At the BEEF-vdW on rescaled rev-vdW-DF2 geometries level, substitutional Ta at the Co site 3.0 Å below the Co/Si-terminated CoSi(100) surface (remark: the same calculation in rev-vdW-DF2 missed its lab check on pure metals; the clean slab may be magnetic) shows a substitution energy (Ta taken from solid Ta, Co returned to ferromagnetic solid Co) of 2.06 eV.

At the LAK on r²SCAN geometries level, an O atom (bonded to 1 Ga and 3 Zn; 3.46 Å from the defect) at interstitial H (charge -1; as a hydroxyl; nearest metals Zn at 2.5 Å, In at 2.5 Å, In at 2.7 Å, Zn at 2.7 Å and Zn at 2.8 Å) in amorphous InGaZnO4 cooled from the melt at 270 K/ps (remark: such values missed their lab check; a learned potential made the glass; the structure isn't a minimum in HSE06; it may ionize in a larger cell; metals trap two of the electrons, and in HSE06 such forms are almost never as stable as charge +1; includes a lasting rearrangement of the glass) shows a quadrupole coupling C_Q of ¹⁷O of -2.80 MHz.

According to rev-vdW-DF2, the SiH2I adsorbate on a Si/Ti-terminated (131) slab of C54-type TiSi2 (bulk axes a < b < c) has a net Bader charge on the adsorbate of -0.69 e, a work function change on adsorption (one adsorbate per 1.11 nm²) of 0.31 eV and a highest harmonic wavenumber of the adsorbate of 2086 cm-1.

At the r²SCAN level, hydrogen interstitial (H_i) in a-In-Ga-Zn-O with In:Ga:Zn = 2:2:1 (q = -1, hydroxyl site: O coordinated by Ga (1.94 Å), In (2.23 Å), In (2.36 Å), next O 1.87 Å away from H) (remark: a learned potential made the glass; this method's wavenumbers just missed their lab check) shows a harmonic O-H stretch wavenumber of 3376 cm-1, a O-H bond length of 0.984 Å and a Bader charge of H of 0.62 e.

According to r²SCAN-D4//ωB97X-D3(BJ), the gas-phase dissociative ionization e⁻ + BMe2(NCO) → BMe(NCO) + CH3⁺ + 2 e⁻ (remark: not checked against measurements) has a thermochemical threshold energy at 0 K of 14.16 eV.

According to PBEsol, polar orthorhombic (Pca21) HfO2 with Sb on 18.8% of the cation sites and compensating vacancies on 4.69% of the O sites (stress-free, one quasi-random Hf26Sb6O61 cell) has a mean static permittivity (at fixed strain) of 25.6, a static permittivity along the long axis a (at fixed strain) of 23.0, a static permittivity along b (at fixed strain) of 26.7 and a static permittivity along the polar axis c (at fixed strain) of 27.2.

According to PBEsol ΔSCF on r²SCAN+rVV10 geometries, an N atom (in C2H6N; bonded to 2 C, and to 2 Cu of the surface) of the adsorbed product of the step Ti(NMe2)4 → Ti(NMe2)3* + NMe2* on adsorbate-free Cu(111) (adsorbed at a surface density of 1.14 × 10¹⁴ per cm²) (remark: its lab check passed, but had no case like this; the product may have lower forms) has a core-level N 1s binding energy (from the Fermi level, calibrated to one measured line) of 397.95 eV.

According to r²SCAN, Ti at a Σ = 13 (31-40)[0001] symmetric tilt GB in hexagonal close-packed Ru (Γ = 1/0.83 atoms/nm²) (remark: not checked against measurements; the host has moments that may be an artifact) has a free-surface segregation energy from a substitutional site in bulk Ru (negative if bound) (solute at its most stable site on either fracture surface) of -0.81 eV.

According to ωB97M-V without VV10//ωB97X-D3(BJ), gaseous Rh(NH2)(OAc)2 (name: bis(acetato)(amido)rhodium) (remark: not checked against measurements) has a mean static electronic polarizability of 16.5 Å³.

At the PBEsol level, palladium replacing rhodium at the 60-degree (1/2)⟨110⟩ dislocation in rhodium (Rh) (Fm-3m) (b = 1/2⟨110⟩, line direction ⟨110⟩, slip plane (111), defect spacing of 8.0 Å along the line) (remark: the same calculation in r2SCAN missed its lab check in other metals) shows a binding energy to the dislocation (positive if they attract) of 0.22 eV.

According to r²SCAN+rVV10, (dimethylamino)trimethylsilane adsorbed on Si-H/NH-terminated β-Si3N4(0001) (6.0 and 6.0 nm⁻², respectively) (simulation cell cross-section 1.50 nm²) has a change in the cell's dipole moment on adsorption (positive if its positive end points outward) of 0.12 e Å, a zero-point correction to the adsorption energy of 0.03 eV and a harmonic entropy of adsorption (250 °C, 1 bar) of -182 J/(mol K).

At the RPBE//r²SCAN+rVV10 level, Ge(100)-p(2×2) + 1.6 Cl/nm², adsorbed on the bare buckled-dimer surface (1.28 nm^2 surface supercell) (remark: r2SCAN+rVV10 missed its lab check on level shifts) shows a shift of the vacuum level from the unmodified surface (against the potential deep in the slab) of 0.53 eV.

According to RPBE//rev-vdW-DF2, SiF3CH3* → SiF2CH3* + F* on the Si-terminated tetragonal WSi2(112) surface (remark: the reactant is unbound in this method, so this means little) has an activation barrier from the adsorbed reactant of 1.29 eV.

At the RPA@PBEsol//r²SCAN+rVV10 level, Mo(CO)6 bound to hydroxylated monoclinic HfO2(-111), areal OH densities: terminal 2.3/nm², bridging 2.3/nm² (molecular adsorbate, areal density 0.76 nm⁻²) (remark: not checked against measurements; a bond of the surface opens) shows an adsorption energy (negative if bound) of -0.68 eV.

According to TASK, interstitial H near the interface of Al2O3 on As-terminated In0.5Ga0.5As(001) (9.2 Å into the In0.5Ga0.5As from interface 1, the upper As-terminated (001) face of In0.5Ga0.5As against Al2O3, bonded to 1 As + 1 In at charge +1, bonded to 1 Ga at charge -1) (remark: one site in one model; a metastable level in HSE06; its depth differs with its charge; the same calculation in HSE06 missed its lab check) has a transition level above valence band of In0.5Ga0.5As (0/-1) of 0.20 eV.

According to r²SCAN+rVV10, a surface W atom (bonded to 10 W, and to Mo of the adsorbate; level with the adsorbate-free surface's top heavy atom) beside the adsorbed product of the step MoO2Cl2 → MoO2Cl* + Cl* on adsorbate-free W(110) (adsorbed at a surface density of 0.88 × 10¹⁴ per cm²) (remark: the product may have lower forms) has a shortest bond length W-W of 2.67 Å, a longest bond length W-W of 3.28 Å and a bond length W-Mo (to the adsorbate) of 2.47 Å.